DFT results

[rev-vdW-DF2] Br2 adsorption complex on clean Mo(110), coverage 0.89 per nm², reacted: split into 2 × Br (on Mo), 1 Br-Br bond opened: shortest Br(adsorbate)-Mo(surface) bond length = 2.63 Å